DFT results

formula; symmetry; case; method; formation energy per atom [eV/atom]
Lu2Rh3Ge5; C2/c; no spin; r2SCAN meta-GGA; -0.7
HgInGaS4; I-4; -; r2SCAN meta-GGA; -0.6
LiIrSe2; Pnma; -; r2SCAN meta-GGA; -0.7
BaPdTl; C2/m; -; r2SCAN meta-GGA; -0.6
YSiCl; Cmcm; -; r2SCAN+rVV10; -1.5
MnOCl; P21/m; -; r2SCAN+rVV10; -1.8
CaAcSi; P63/mmc; -; r2SCAN meta-GGA; -0.4
YTeBr; Cmcm; -; r2SCAN+D4; -1.9
Sc3MgNi2Ag; P4/nmm; -; r2SCAN meta-GGA; -0.3
ZrTa4B10; Cmmm; -; r2SCAN meta-GGA; -0.8
Au5Ga; P63/mcm; -; r2SCAN meta-GGA; 0.0
LaAuSn; P63mc; -; r2SCAN meta-GGA; -1.0